Calculations on Pd2NiCoSi8 in Pmmm with LDA (remark: doubtful: it includes the strain energy of another functional's geometry) yield an energy relative to the composition-weighted average of CoNi3Si8 and CoPd3Si8 in their Pmmm forms of 11.38 meV/atom.